formula & symmetry & case & method & result & observed \\
\hline
cubic phosphorus pentabromide (PBr₅) & F4̄3m & - & r²SCAN & magnetization M 0.00 Bohr magnetons per atom & - \\
tetragonal Al₂SiO₅ & P4₂/mnm & - & r²SCAN & shear elastic modulus 16 GPa; tensile modulus 45 GPa & Al2SiO5 (sillimanite, Pnma): shear modulus = 92.9 GPa, Young's modulus = 235.9 GPa \\
rhombohedral Fe₂RhPdAl₄ & R3̄m & - & r2SCAN+rVV10 & magnetization M 0.00 Bohr magnetons per atom & - \\
trigonal In₂TeS₅ & P3m1 & - & r2SCAN+rVV10 & formation enthalpy -0.44 eV/atom & - \\
tetragonal LiBSe₂O₈ & P4̄ & - & AFQMC on cohesion (with the RPA's size correction) & atomisation energy per atom calculated with AFQMC 4.15 eV/atom; correlation fraction of the cohesive energy (E_coh^corr/E_coh) 51 % & - \\
ThCuAsSe & P21/c & element: Cu & r2SCAN, harmonic & one-dimensional root-mean-square displacement of copper at 298 K from r2SCAN 0.106 angstrom & - \\
YIn2N3 & Pmn21 & - & r²SCAN & average volume per atom 15.3 Å^3/atom & - \\
orthorhombic Ca₂Au₂O₃ & Ibam & - & r²SCAN & ρ 7.56 g cm⁻³; E_hull (compound itself excluded from the hull) 96 meV atom⁻¹; cohesive energy per atom 4.64 eV/atom & - \\